First-principles data

PBE predicts that Hf2GeSiO8 (space group Cmmm) has a m_h* (harmonic average over directions) of 1.758 mₑ, a Voigt–Reuss–Hill shear modulus of 119.9 GPa, a Hill-averaged Young's modulus of 305.2 GPa, a Poisson's ratio (Hill) of 0.272 and a longitudinal acoustic velocity (polycrystalline average) of 7.146 km s⁻¹.

PBEsol predicts that WMoS2Te2 (space group P-6m2, No. 187) (remark: doubtful: it includes the strain energy of another functional's geometry) has an enthalpy of formation of -0.43 eV/atom.